Computed values

When a Zn atom (bonded to 4 O; to 5 O without the defect; 2.32 Å from the defect) at an O vacancy (charge +2; the missing O was bonded to 3 In and 1 Zn; nearest metals In at 2.2 Å, Zn at 2.3 Å, In at 2.4 Å, In at 2.6 Å and Ga at 3.1 Å) in am-InGaZnO4 is calculated with LAK on r2SCAN geometries (remark: such values missed their lab check; a learned potential made the glass), the ⁶⁷Zn quadrupolar coupling constant C_Q is -20.1 MHz.